Compound	Space group	Case	Functional	Result
PdCoLaP2	-	thin (110)-oriented layer, about 8 Å thick ({100} on the underlying tetragonal axes), with Ru for the outermost Co	DFT (PBEsol)	mean distance to the nearest neighbour 2.462 Å; height between the outermost atoms 6.381 Å; distance from a replaced site to the nearest atom of the rest of the film 2.336 Å
CsRbOsO4	I-4	-	DFT (PBEsol)	mean electronic relative permittivity 2.533; long-wavelength refractive index (mean over directions) 1.591